First-principles data

[PET-OMat-S (machine-learned potential)] AuAg4Al (Cmmm), (010) surface, 12.5 Å film: surface energy = 0.9 J m-2